First-principles data

## Ru(0001)-(2×2)-O (hcp hollow, 1/4 ML), band of the bend of CH bonded to two C and Pt (mixed with the C-C stretch of CH bonded to two C and Pt; the 3rd highest in wavenumber of 5 such; 3 modes per cell) at the reacting site after the step Pt(MeCp)Me3 → C9H15Pt* + H* (Pt(MeCp)Me3 dissociates at a C-H bond of the ring's methyl), slab model with a cell area of 1.0 nm²
DFT (PBEsol) results
remark: such values missed their lab check in r2SCAN+rVV10; the product may have lower forms
harmonic band position averaged over modes with intensities as weights: 1021 cm^-1

## amorphous In-Ga-Zn-O (In:Ga:Zn = 3:1:1), O atom (neighbours Ga at 1.82 Å (which has 4 O), Ga at 1.89 Å (5 O), In at 2.25 Å (6 O)), melt-quench model no. 7, without defects, 1 eV smearing, energy calibration from the experimental ZnO peak position
LAK with a full core hole on r²SCAN geometries results
remark: not checked against measurements; a learned potential made the glass
O K-edge absorption cross section at the 1st of 3 peaks: 1.09 Mb
O K-edge XAS intensity at the top of peak 2 of 3 (as a cross section): 0.75 Mb
oxygen K-edge X-ray absorption cross section at peak 3 of 3: 0.74 Mb

## amorphous In-Ga-Zn oxide (In:Ga:Zn = 2:3:1), O atom (bonded to 2 In and 1 Ga; 3.48 Å from the defect) at an O vacancy (charge 0; the missing O was bonded to 2 In and 1 Ga; nearest metals Ga at 1.5 Å, In at 1.7 Å, In at 2.5 Å, Ga at 2.8 Å and Zn at 3.1 Å)
LAK on r²SCAN geometries results
remark: such values missed their lab check; a learned potential made the glass
¹⁷O quadrupolar coupling constant C_Q: 3.58 MHz

## Ir (space group Fm-3m), randomly placed Mg atoms on Ir sites, 12.0 per 100 lattice sites
DFT (PBEsol) results
rms displacement u_rms of atoms from their lattice sites: 0.04 angstrom
maximum principal strain relative to the perfect crystal at equal volume, in any cell, ±2 percentage points: 0.1 %

## amorphous In-Ga-Zn-O (In:Ga:Zn = 2:1:1), In atom (bonded to 5 O; 2.85 Å from the defect) at interstitial H (charge +1; as a hydroxyl; nearest metals Ga at 2.3 Å, In at 2.6 Å, In at 2.8 Å, Ga at 3.1 Å and In at 3.2 Å)
HSE06 on r²SCAN geometries results
remark: such values missed their lab check, which had only other elements; a learned potential made the glass; includes a lasting rearrangement of the glass
¹¹⁵In quadrupolar coupling constant C_Q: 304 MHz

## amorphous In-Ga oxide (In:Ga = 1:5), O atom (bonded to 3 Ga; 3.30 Å from the defect) at an O vacancy (charge +2; the missing O was bonded to 3 Ga; nearest metals Ga at 1.8 Å, Ga at 2.0 Å, Ga at 2.3 Å, Ga at 2.5 Å and Ga at 3.2 Å)
HSE06 on r²SCAN geometries results
remark: such values missed their lab check; a learned potential made the glass; includes a lasting rearrangement of the glass
¹⁷O quadrupolar coupling constant C_Q: 6.88 MHz

## cubic yttrium(III) oxide (space group No. 206), substitutional vanadium impurity at the Y site, charge -1, spin 3/2, on the Y site with 6 O at a mean 2.28 Å, about S6 symmetry, nucleus: O with 3 Y at 2.22 to 2.28 Å and 1 V at 2.27 Å, 2.27 Å from the atom with the most spin, mean of 6 alike
HSE06 hybrid DFT results
¹⁷O Fermi contact term: 1.23 MHz
¹⁷O dipolar hyperfine coupling T (A∥ = a_iso + 2T): 0.69 MHz
C_Q(¹⁷O): -1.73 MHz
asymmetry parameter of the electric-field-gradient (EFG) tensor: 0.06
atomic spin population (Voronoi partitioning): 0.033 electrons
N_s↑ − N_s↓ in the atom's PAW sphere: -0.001 electrons

## aqueous oxidation of the Si-Ge bond of SiH2-Ge on an edge of a ten-atom cage cut from silicon and capped with H, as on a (100) face, with Si elsewhere (a cluster model of SiGe) by H2O2, with 3 extra water molecules treated explicitly, 1 mol L⁻¹ etchant, oxidation via a multistep mechanism
ωB97M-V/C-PCM//B3LYP-D4 results
remark: this method missed its lab check
ΔG(separated reactants → reactant complex) at 25 °C: 38.4 kJ mol⁻¹
G(adduct intermediate) − G(separated reactants) at 25 °C: 109.3 kJ mol⁻¹
G(TS2) − G(separated reactants), Ge–O forms, Si–Ge breaks, O–O breaks, 2 H transfers, 25 °C: 126.3 kJ mol⁻¹
G_rel of the product complex (25 °C, reference: infinitely separated reactants): -368.9 kJ mol⁻¹

## wurtzite GaN (space group P63mc), Cd on Ga's site next to Sc on Ga's site, charge -1, atom: N with 2 Ga at 1.88 to 1.89 Å, 1 Sc at 2.01 Å and 1 Cd at 2.18 Å, 2.0 Å from the defect
r2SCAN meta-GGA results
QTAIM atomic charge of N in the ground state: -1.62 e
Δq_Bader(N) relative to the pristine bulk: -0.01 e

## interstitial F at the coincidence interface of IrAl(110) with Ta-terminated WC-type TaN(0001), one solute atom per 1.14 nm², matched at 9:16 surface cells, rotated by 5.9°, TaN strained by -0.4% and -4.2%
r2SCAN meta-GGA results
remark: this method missed its lab check; an idealized interface, with no sites tried inside the TaN; the host has moments that may be an artifact; the conductor would break within itself first
Rice-Wang change in work of separation per solute atom, solute on the IrAl fracture surface (negative if embrittling): -2.40 eV
change in work of separation per unit area, solute on the IrAl fracture surface: -0.34 J m-2

## zinc(II) oxide, Cu_Zn-S_O pair, lowest-energy structure taken separately for each charge
DD-r²SCAN results
remark: not checked against measurements
Ω_rel for q = +2 with E_F at the valence-band maximum: 21.4 Å³
charge-state +2 relaxation volume, Fermi level pinned to the conduction band edge: 26.3 Å³
dΔE_f/dε for (001) in-plane biaxial strain (positive in tension), q = +2, ε_F = 0 at the VBM: -161 meV/%
dE_f/dε for uniaxial stress ∥ [100] (ε > 0 in tension, q = +2, E_F = E_VBM, min. over orientations): -83 meV/%
formation energy change per unit tensile strain under [100] uniaxial stress, highest value over orientations, q = +2, E_F at the valence band maximum: 20 meV/%

## gaseous FeCp, name: (cyclopentadienyl)iron
binary-encounter-Bethe (BEB) theory on G0W0 levels//ωB97X-D3(BJ) results
remark: not checked against measurements; a ground state's spin is unsure
peak total electron-impact ionisation cross-section: 15.6 Å²
electron energy at which the ionization cross section peaks: 75 eV

## non-crystalline In-Ga oxide of metal composition In:Ga = 2:1, In atom (bonded to 6 O at 2.06 to 2.44 Å), sample 7, generated by quenching, no defect introduced
r2SCAN meta-GGA results
remark: such values missed their lab check, which had only other elements; a learned potential made the glass
¹¹⁵In quadrupolar coupling constant C_Q: -183 MHz
EFG tensor asymmetry: 0.40

## regular O atom (as a self-trapping site) near the interface of amorphous Al2O3 on amorphous InGaZn4O7, 1.8 Å into the amorphous Al2O3 from interface 1, at a site bonded to 2 Al, Fermi level at the VBM of amorphous InGaZn4O7
r2SCAN meta-GGA results
remark: one site in one model; not checked against measurements
formation energy for charge 0 with the neutral as-built site as zero: 0.00 eV

## tetragonal strontium titanium oxide, point defect Cr_Ti, charge -1, spin 3/2, about C1 symmetry, nucleus: Cr with 6 O at 1.97 to 1.99 Å, part of the defect and with the most spin
PBEsol on HSE06 geometries results
remark: transition-metal guests' couplings missed their lab check; some of the distortion may be the host's own; its structure isn't quite that of the measured centre; the orbital term is left out, and may be large
⁵³Cr isotropic HFCC a_iso: 25.5 MHz
⁵³Cr dipolar hyperfine coupling A_dip (A∥ = A_iso + 2A_dip): -0.08 MHz

## V2N (space group P-31m), dissolved Ta, rich limits set by the pure elements or spontaneous vacancies, ignoring other compounds
optB86b-vdW on r²SCAN geometries results
remark: not checked against measurements; this route is in doubt
V-rich equilibrium activation enthalpy of interstitial diffusion, with its most stable site as the zero of energy: 6.67 eV
N-rich equilibrium activation enthalpy of interstitial diffusion, with its most stable site as the zero of energy: 8.32 eV

## 4H-SiC(0001), with one OH on each top Si atom, ordered monolayer of the aminosilane C11H19NSi (O-H* + R-SiMe2(NMe2) → O-SiMe2R* + HNMe2, R = benzyl), 2.44 molecules per nm², 1 per cell
rev-vdW-DF2 results
remark: this kind of calculation missed its lab check; on the hexagonally stacked one of this polytype's two terraces; such changes were mostly too negative; the uncoated slab has two close forms, which differ in work function
surface-dipole contribution to the work function change on coating (vacuum-level step, no band bending): 0.19 eV

## interstitial-type O defect near the boundary of non-crystalline Al2O3 on non-crystalline InGaZnO4, 4.4 Å from interface 1 in a-InGaZnO4, bonded to 2 O for q = +2 and to 2 Ga + 1 Zn for q = -2
HSE06 hybrid DFT results
remark: one site in one model; a metastable level; includes a wider rearrangement of the stack; the defect moves or rebonds away from this site; not converged with the cell's size; this method missed its lab check
Fermi level above the amorphous InGaZnO4 VBM at which charge states -1 and -2 have equal formation energy: 1.52 eV
(-1/-2) charge transition level below the CBM of amorphous InGaZnO4: 1.11 eV
Fermi level above the amorphous Al2O3 VBM at which charge states -1 and -2 have equal formation energy: 1.10 eV
(-1/-2) charge transition level below the CBM of amorphous Al2O3: 4.33 eV

## magnesium aluminum oxide spinel, point defect Mn_i, at the chemical-potential limit giving the lowest formation energy, Δμ(Mn) = 0 eV (elemental reference)
r²SCAN with HSE06 band edges results
remark: a lower state may be missing; an unsure finite-size correction; not checked against measurements
formation energy (charge +4, Fermi level at VBM): -7.33 eV
formation energy (charge +3, Fermi level at VBM): -5.94 eV

## α-aluminium oxide, point defect Sc_Al, lowest-energy structure taken separately for each charge
HSEsol results
remark: the supercell may bias an open shell's anisotropy; not checked against measurements
dΔE_f/dε for (001) in-plane biaxial strain (positive in tension), q = +1, ε_F = 0 at the VBM: -184 meV/%
dE_f/dε for uniaxial stress ∥ [100] (ε > 0 in tension, q = +1, E_F = E_VBM, min. over orientations): -70 meV/%
formation energy change per unit tensile strain under [100] uniaxial stress, highest value over orientations, q = +1, E_F at the valence band maximum: -59 meV/%

## (2×1)-reconstructed Si0.5Ge0.5(100) surface with each dimer atom terminated by one chlorine atom, etch step H(g) → H (on the site's neighbour Ge), with the surface's Si-Ge parted (the first reaction of H• near the Si-Ge back bond of (*Ge)2SiCl2; once the site has reacted with 1 Cl2), near the site: one Ge that starts bonded to Si at 2.37, Si at 2.39, Si at 2.42 and Ge at 2.47 Å, 1.22 nm² cell
transition-state theory on RPBE//r²SCAN+rVV10 results
remark: r2SCAN+rVV10 missed its lab check on barriers; another bond may react more easily; includes the strain of a crowded layer; one random arrangement of the alloy; semilocal DFT tends to lower or remove radicals' barriers; the saddle may be that of another motion
decadic logarithm of the barrier-crossing frequency per vacant site in s⁻¹ from the gas at 1 Torr and 25 °C: 0.6
decadic logarithm of the barrier-crossing frequency per vacant site in s⁻¹ from the gas at 1 Torr and 250 °C: 2.6
decadic logarithm of the barrier-crossing frequency per vacant site in s⁻¹ from the gas at 1 Torr and 600 °C: 3.7

## diffusion of the O interstitial or interstitialcy along the Σ13 (31-40) twin boundary in WC-type TaN
r2SCAN meta-GGA results
remark: not checked against measurements
energy barrier to migration along [0001]: 2.40 eV
energy barrier to migration along [5-720]: 6.88 eV
migration barrier along the easiest direction, referenced to bulk: -1.86 eV
migration barrier in the easiest direction minus the bulk's, plus the segregation energy: -5.55 eV

## an O vacancy near the interface of orthorhombic Hf0.5Zr0.5O2(100) on amorphous Al2O3, 0.1 Å into the orthorhombic Hf0.5Zr0.5O2 from interface 2, at a site bonded to 1 Al + 1 Hf + 1 Zr
TASK results
remark: one site in one model; the same calculation in HSE06 missed its lab check
effective Hubbard correlation energy U of the defect at charge +1: -0.87 eV

## 2×1 Si0.25Ge0.75(001) with an adlayer of hydrogen everywhere but the reacting site, band of the antisymmetric B-H stretch of BH2 bonded to two Si (one mode per cell) at the reacting site after the step B2H6(g) → BH3* + BH3(g) (at the two atoms of one dimer (bare Si and bare Si)), slab model with a cell area of 2.5 nm²
r²SCAN+rVV10 results
remark: not checked against measurements; the product may have lower forms
infrared intensity per cell for polarization perpendicular to the surface: 0.0 km/mol

## α-cristobalite SiO2(101) with 4.9 single silanols per nm², band of the bend of OH bonded to Si (mixed with the Si-O stretch of OH bonded to Si; motion of the slab's own bonds; one mode per cell) at the reacting site before the step O-H* + RuCp2 → O-Ru(C5H5)* + CpH, 1.6 nm² cell
DFT (PBEsol) results
remark: not checked against measurements
infrared intensity per cell for polarization perpendicular to the surface: 11 km/mol

## pristine CoSi2(111) terminated by a complete Si–Co–Si triple layer, Cl atom (bonded to Si of the surface) of reacted TaCl5 (split into Cl3Ta (on Co and Si), Cl (on Si) and Cl (on Co and Si)), adsorption density 0.91 nm⁻²
RPBE ΔSCF on r²SCAN+rVV10 geometries results
remark: not checked against measurements; other products may be lower
ΔE_B(Cl 2p3/2) + Φ(adsorbate-free surface), relative to the average over 5 Cl bonded to Ta in gaseous TaCl5: -2.41 eV

## diffusion of the interstitial Al along the Σ5 (210)[001] symmetric tilt grain boundary in rock-salt TiN
DFT (PBEsol) results
remark: not checked against measurements
segregation energy referenced to the identical defect in bulk TiN (negative values favor segregation): -7.57 eV

## lead zirconate titanate 50/50 (space group No. 160), point defect Mn_Ti, chemical potentials referenced to the elemental phases
rev-vdW-DF2 with HSE06 band edges results
remark: not checked against measurements
energy of defect formation with the Fermi level at the gap centre: 4.22 eV
favored charge state for the Fermi level at the gap center: 0.00 e

## SiF3-N(SiH3)2 + H2O2 (O-O intact) in aqueous solution, Si-N bond cleavage (silicon nitride cluster model), 3 added explicit waters, c(etchant) = 1 mol/L, along the associative path
LC-ωPBE-D3(BJ)/SMD//B3LYP-D4 results
remark: this method missed its lab check
G_rel of the product complex (25 °C, reference: infinitely separated reactants): 1.4 kJ mol⁻¹

## cubic scandium(III) oxide (space group No. 206), point defect W_Sc, at the 8a Wyckoff position with 6 O nearest neighbours, average distance 2.12 Å
r2SCAN meta-GGA results
remark: the spin is unsure
W local moment for q = -2 (PAW sphere): 1.09 μB

## non-crystalline In-Zn oxide of metal composition In:Zn = 1:1, Zn atom (bonded to 4 O; 2.16 Å from the defect) at an O vacancy (charge +2; the missing O was bonded to 1 In and 3 Zn; nearest metals In at 1.9 Å, Zn at 2.2 Å, Zn at 2.6 Å, Zn at 3.0 Å and Zn at 3.3 Å)
HSE06 on r²SCAN geometries results
remark: such values missed their lab check; a learned potential made the glass; includes a lasting rearrangement of the glass
nuclear quadrupole coupling constant C_Q of ⁶⁷Zn: -26.8 MHz

## Re single atom + 2 V_S2 (adjacent columns) in free-standing 1H-WS2 monolayer
HSE06+rVV10 on r²SCAN+rVV10 geometries results
remark: the same calculation in r2SCAN+rVV10 missed its lab check
E_TS − E_free atom for penetration through the sheet: -3.33 eV
energy at the top of the pass-through path measured from the adatom state on the pristine monolayer: -2.50 eV